{"formula": "ordered Mg0.5Zn0.5I2", "sg": "P2/m", "case": "two-dimensional crystal, thickness 1 layer", "xc": "vdW-DF-C09", "electron affinity χ [eV]": 4.07}